formula; space group; system; method; remark; calculated VBM–CBM gap [eV]
WMnFeGa; F-43m; -; hybrid DFT (HSE06); doubtful; 0.27
Sr2Bi2O2Se3; C2/m; at a pressure of 6 GPa; hybrid DFT (HSE06); -; 1.38